Calculated properties

- NbNi2Sn (space group Fm-3m, cubic), Sn-site In, 1 out of 8: optPBE-vdW (remark: doubtful: it includes the strain energy of another functional's geometry) substitution energy -0.1 eV
- Sc4Co (space group I4/m), (101) surface, 5.9 Å film: GAM work function 3.3 eV
- Zr4CoPd(101) surface (space group P4/mcc, tetragonal), film thickness 8.3 Å: PET-OMat-S (machine-learned potential) surface energy σ 1.6 J m⁻²
- WZ InP, In-site Ni, 1 out of 18: r²SCAN (remark: doubtful) substitution energy 1.7 eV
- HfTi6SiC4 (space group P-6m2, hexagonal), neutral Ti-site vacancy (site 2 of 3), pure-element reservoirs, 48-atom supercell: SG4 (remark: doubtful: it includes the strain energy of another functional's geometry) formation energy 5.2 eV
- NaSr2RuO6 (space group P21/c, monoclinic), neutral Na-on-Ru antisite, supercell of 40 atoms: r²SCAN average nearest-neighbor outward relaxation at the defect site 0.220 Å, maximum atomic displacement in the host lattice 0.592 Å
- LaYLu4N6 (space group C2, monoclinic): r²SCAN hole effective mass (harmonic mean over directions) 0.388 m_e
- Tl3BS3 (space group P21/m, monoclinic), S-site Br (site 2 of 2), 1 out of 12: HSE (remark: doubtful: it includes the strain energy of another functional's geometry) substitution energy 1.0 eV
- Sc2Rh4ZnSn(10-10) surface (space group R-3m, rhombohedral), film thickness 5.1 Å: optPBE-vdW work function 4.1 eV
- Cd6SSe4Te (space group C2): Stillinger-Weber (force field) compression modulus 53 GPa
- TiTa4Mn5 (space group P4/mmm), (110) surface, 6.4 Å film: r²SCAN (remark: doubtful) net magnetization 0.6 μB/atom
- pyrite-type MgO2, Mg-site As, 1 out of 16: GGA-PBEsol (remark: doubtful: the cell's symmetry or starting geometry may have kept it from a lower structure) substitution energy 6.5 eV